{"compound": "4H-SiC", "space_group": "P63mc", "system": "F on C's site next to a vacancy of Si, 4H polytype, charge +2, spin 3/2, on the hexagonal site of Si and the quasi-cubic site of C, about Cs symmetry, nucleus: C with 4 Si at 1.88 to 1.89 Å, 2.91 Å from the atom with the most spin, mean of 2 alike", "method": "DD-PBE0 on HSE06 geometries", "remark": "a state with opposed spins is lower; not HSE06's ground state", "¹³C isotropic hyperfine parameter a_iso [MHz]": 6.16, "b(¹³C) (where A∥ = a + 2b) [MHz]": 1.62, "spin density integrated over the atom's Voronoi cell [electrons]": 0.044}